Computed values

| compound | symmetry | method | remark | formation energy [eV/atom] |
|---|---|---|---|---|
| Li2MgCdN2 | R3m | DFT-HSE06 | doubtful: it includes the strain energy of another functional's geometry | -0.29 |